Simulation summary

HfCp(NMe2)3 adsorbed on bare TiN(111), ending in Ti (intact molecule, surface coverage 0.68 nm^-2) was studied in rev-vdW-DF2 (remark: the program warned about an electronic state; partly dissociated, with a bond stretched by over 18%; may include a change of the slab's magnetic state; at best metastable, as a reacted form is lower in r2SCAN+rVV10), where its min. d(Hf–Ti), adsorbate Hf to surface Ti equals 2.89 Å.